According to r2SCAN meta-GGA, a Zn atom (bonded to 4 O; 3.79 Å from the defect) at interstitial H (charge -1; as H on metal; nearest metals In at 2.1 Å, In at 2.2 Å, In at 2.2 Å, In at 2.9 Å and Zn at 2.9 Å) in amorphous phase of In-Ga-Zn-O with 5:1:6 cation stoichiometry (remark: not checked against measurements; a learned potential made the glass; usually not the lowest form at this charge; without the cell's charged background, about 0.2 eV higher per unit of positive charge; with the core hole its sign may differ) has an initial-state Zn 1s binding energy relative to the average for zinc in the defect-free film of -0.15 eV and an initial-state Zn 1s core-level binding energy shift relative to the same atom in the defect-free structure of -0.04 eV.
According to LAK on r2SCAN geometries, an O atom (bonded to 3 In; 3.19 Å from the defect) at interstitial H (charge -1; as H on metal; nearest metals Ga at 1.7 Å, In at 1.9 Å, Zn at 2.2 Å, Ga at 3.0 Å and In at 3.4 Å) in amorphous In-Ga-Zn oxide (In:Ga:Zn = 3:1:2) (remark: such values missed their lab check; a learned potential made the glass; the structure isn't a minimum in HSE06; usually not the lowest form at this charge) has a nuclear quadrupole coupling constant C_Q of ¹⁷O of 5.13 MHz.